{"formula": "amorphous SiO2 with OH (rearranged, 1.4 HCl adsorbed per nm²)", "case": "1.45 nm² cell", "xc": "RPBE//r2SCAN+rVV10", "remark": "a rebuilt layer, which a real surface needn't reach; one patch of a glass that a learned potential made", "vacuum potential energy step change from the unmodified surface, relative to the deep-slab potential [eV]": 0.66}
{"formula": "bond scission CH3CH2OH(a) → CH2CH2OH(a) + H(a) on Ru(0001) with an ethylbenzene adlayer of 1.3 molecules/nm²", "case": "1.59 nm² cell, PhEt: ethylbenzene", "xc": "harmonic transition-state theory on r2SCAN+rVV10//rev-vdW-DF2", "remark": "the same calculation in rev-vdW-DF2 missed its lab check on clean surfaces' barriers", "log10 of the forward rate coefficient in s⁻¹ at 200 °C": 5.5, "log10 of the forward rate coefficient in s⁻¹ at 300 °C": 6.7, "log10 of the forward rate coefficient in s⁻¹ at 400 °C": 7.5, "300 °C reverse rate constant per site at unit coverages, log10(k/s⁻¹)": 5.0}
{"formula": "amorphous InGaZnO4", "case": "O atom (neighbours Ga at 1.86 Å (which has 4 O), Ga at 1.87 Å (4 O), Ga at 2.05 Å (5 O), Zn at 2.17 Å (4 O)), defect-free, quenched sample 7, 1 eV broadening, energy scale calibrated to ZnO's measured peak", "xc": "LAK with a full core hole on r2SCAN geometries", "remark": "such values missed their lab check; a learned potential made the glass", "E_onset (O K-edge, σ = 0.25 Mb) [eV]": 533.07, "O K-edge XAS intensity-weighted average energy (IWAE, 528–548 eV) [eV]": 538.81, "O K-edge NEXAFS peak energy (sole peak) [eV]": 535.4}
{"formula": "Si(110) covered with hydrogen except at the reacting site", "case": "gain peak (mostly the scissor of PH2 bonded to Si) in the infrared difference spectrum (after less before, reacting groups only, field normal to the surface, 20 cm-1 line width) of the step PH3(g) → PH2* + H* (at two bonded surface atoms (bare Si and bare Si)), 1.3 nm² cell", "xc": "r2SCAN+rVV10", "remark": "the product may have lower forms", "harmonic wavenumber [cm^-1]": 1073}
{"formula": "the gas-phase reaction HCl + Si(OCH3)(OSiH3)3 → Si(OH)(OSiH3)3 + CH3Cl", "case": "second reactant: a molecular model of a methoxy group; surface modeled: silica", "xc": "r2SCAN-D4//ωB97X-D3(BJ)", "remark": "not checked against measurements", "reaction enthalpy ΔHr (298 K) [kJ/mol]": -22.9}
{"formula": "bare TiN(100)", "case": "acetic acid adsorbed, 1.16 nm² cell", "xc": "optB88-vdW//r2SCAN+rVV10", "remark": "not checked against measurements; its electronic state is in doubt", "molecular E_ads, negative for exothermic adsorption [eV]": -1.12}
{"formula": "non-crystalline HfO2 with 6.7 surface OH groups per square nanometer", "case": "reaction [CH3S]* + Hf(NMe2)4 → NMe2* + [CH3S]Hf(NMe2)3 (Hf(NMe2)4 = tetrakis(dimethylamido)hafnium) at a full inhibitor layer of methanethiol (bound by MeSH + OH* → CH3S* + H2O; 3.3 per nm²), less one molecule per cell,, 1.19 nm² cell", "xc": "optB88-vdW//r2SCAN+rVV10", "remark": "not checked against measurements; from a constrained structure, not a true saddle; one patch of a glass that a learned potential made; the products lie above the transition state", "apparent barrier (transition state vs. separated reactants) [eV]": -0.81}
{"formula": "Ge(110) covered with hydrogen except at the reacting site", "case": "band of the bend of GeH bonded to three Ge (2 modes per cell) at the reacting site before the step SiH4(g) → SiH3* + H* (at two bonded surface atoms (bare Ge and bare Ge)), 1.4 nm² cell", "xc": "rev-vdW-DF2", "remark": "not checked against measurements", "IIR per cell (E ⊥ surface) [km/mol]": 1.7}
{"formula": "SiH2Br* on Mo(111)", "xc": "optB88-vdW//rev-vdW-DF2", "remark": "the same calculation in rev-vdW-DF2 missed its lab check; some starts fell apart, so it may be short-lived", "formation energy E_f with respect to gaseous SiH4, HBr and H2 [eV]": -2.93}
{"formula": "Cl segregant at the coincidence interface between Mo(110) and β-Si3N4(0001)", "case": "one solute atom per 1.05 nm², matched at 15:2 surface cells, rotated by 19.5°, Si3N4 strained by 3.6% and 1.5%", "xc": "r2SCAN meta-GGA", "remark": "not checked against measurements; an idealized interface, with no sites tried inside the Si3N4; the fracture surfaces are metastable", "surface segregation energy, substitutional solute in bulk Mo to the Mo fracture surface, negative if bound [eV]": -6.40}
{"formula": "the gas-phase dissociative ionization e⁻ + InH2(NHtBu) → InH2⁺ + NHtBu + 2 e⁻", "xc": "PBE0-D3(BJ)//ωB97X-D3(BJ)", "remark": "not checked against measurements", "0 K thermochemical threshold energy [eV]": 9.59}
{"formula": "bare tungsten(110)", "case": "reaction HfCp(NMe2)3 → C11H22HfN3* + H* (by C-H scission; HfCp(NMe2)3 = (cyclopentadienyl)tris(dimethylamido)hafnium) at a full inhibitor layer of butanethiol (bound by BuSH → C4H9* + S* + ½ H2; 2.7 per nm²), 1.48 nm² cell, gas at 10 Pa", "xc": "transition-state theory on rev-vdW-DF2//r2SCAN+rVV10", "remark": "not checked against measurements; an unconfirmed saddle; assumes that the H is carried off; the inhibitors move aside, over an unknown barrier; with estimated vibrations", "log10(r_net / s⁻¹) per site at 150 °C, competing reactions neglected": -14.9, "log10(r_net / s⁻¹) per site at 250 °C, competing reactions neglected": -13.4, "log10(r_net / s⁻¹) per site at 350 °C, competing reactions neglected": -12.4}
{"formula": "beta-silicon nitride", "case": "O–C complex (O(N)–C(Si)), charge +1, Cs symmetry", "xc": "PBEsol at r2SCAN's lattice", "average distance between the defect C atom and 3 neighboring N atoms [Å]": 1.392, "average distance between the defect O atom and 2 neighboring Si atoms [Å]": 1.651}
{"formula": "Σ13 (431)[-111] symmetric tilt grain boundary in fluorite NiSi2", "xc": "LAK + Landauer transport", "remark": "the same calculation in r2SCAN missed its lab check on pure metals' clean boundaries", "specific resistance [fΩ m²]": 4.24, "mean probability of electron backscattering at the interface [%]": 69.2, "specific Landauer conductance (per unit area) [×10¹⁵ S/m²]": 0.1632}
{"formula": "amorphous multicomponent oxide with In, Ga and Zn cations in a mole ratio of 2:2:1", "case": "O atom (bonded to 1 In and 2 Ga; 2.52 Å from the defect) at interstitial H (charge +1; as a hydroxyl; nearest metals Ga at 2.4 Å, Zn at 2.6 Å, In at 2.7 Å, Ga at 2.8 Å and In at 2.9 Å)", "xc": "r2SCAN meta-GGA", "remark": "not checked against measurements; a learned potential made the glass; without the cell's charged background, about 0.2 eV higher per unit of positive charge; with the core hole its sign may differ", "ΔEB(O 1s, initial state) with respect to the pristine-film O average [eV]": -0.08, "defect-induced initial-state shift in the O 1s binding energy of the same atom [eV]": 0.10}
{"formula": "H atom transfer from adsorbed CH3C(C)CH2 to the Al-terminated Al3Ta(110) surface, leaving CH2C(C)CH2*", "xc": "optB88-vdW//rev-vdW-DF2", "remark": "the same calculation in rev-vdW-DF2 missed its lab check", "forward activation barrier from the adsorbed reactant [eV]": 1.30}